Simulation summary

monoclinic ordered KIrTe0.5Se1.5 in Cm
functional: optB88-vdW
remark: doubtful: it includes the strain energy of another functional's geometry
energy of mixing from KIrTe2 and KIrSe2 in the R-3m structure: 15.67 meV/atom